Simulation summary

PBEsol ΔSCF on r2SCAN+rVV10 geometries run on (110) surface of molybdenum with a 2×1 superstructure of oxygen in threefold hollows at half-monolayer coverage, C atom (bonded to 3 H and N; one of 8 alike) of intact adsorbed Zr(NMe2)4, at a coverage of 0.89/nm² (remark: not checked against measurements; partly dissociated, with a bond stretched by over 18%) finished: C 1s core-electron binding energy shift ΔCEBE relative to C with 3 H and N as bonded neighbours in Zr(NMe2)4 vapour, after adding the work function of the surface without the adsorbate = -0.59 eV